We ran LAK on r2SCAN geometries on cubic In$_2$O$_3$ (space group Ia-3) in which Ti replaces 3.12% of the In atoms (9.5×10²⁰ cm⁻³) (ordered array of neutral impurities, 6 nearest-neighbor O, pure host's r2SCAN lattice, local symmetry 2, spin-orbit coupling neglected) (remark: not checked against measurements; another form is close in energy, and other methods may prefer it) and found that its mean energy of the Ti d level in the conduction band relative to the VBM is 3.81 eV, its offset from the valence band maximum to the low-energy edge of the titanium d resonance in the conduction band is 3.54 eV, its upper edge of the Ti d level in the conduction band relative to the VBM is 4.28 eV, its electron occupancy of the resonant Ti d level in the CB is 0.0 % and its fraction of the conduction-band Ti d level localized on Ti is 70 %.
When InGaZnO4 (R3m) with Ti on 4% of the Ga sites (4.9×10²⁰ cm⁻³) (crystal with Ga and Zn in separate layers, periodic array of neutral dopants, at the undoped r2SCAN lattice, no spin-orbit coupling) is calculated with LAK on r2SCAN geometries (remark: not checked against measurements), the mean energy of the Ti d level in the conduction band relative to the VBM is 3.52 eV, the offset from the valence band maximum to the low-energy edge of the titanium d resonance in the conduction band is 3.28 eV, the upper edge of the Ti d level in the conduction band relative to the VBM is 3.92 eV, the electron occupancy of the resonant Ti d level in the CB is 0.0 % and the fraction of the conduction-band Ti d level localized on Ti is 67 %.